Computed values

Calculations on Zn2AuO3 [C2/m] with r2SCAN yield a density of 8.24 g/cm³ and a cohesive energy of 3.58 eV/atom. Calculations on Fe12ThO20 [F23] with r2SCAN+U yield a shear modulus of 27 GPa and a Young's modulus of 71 GPa. With AFQMC on cohesion (with the RPA's size correction), we obtain for SrAg2O2 [I41/amd] a cohesive energy by AFQMC of 3.84 eV per atom and a share of the cohesive energy that comes from correlation of 53 %. Calculations on MgGaNOF6 [Ima2] with HSE06 yield a theoretical least direct gap of 4.73 eV and a theoretical band gap with spin-orbit coupling of 4.66 eV.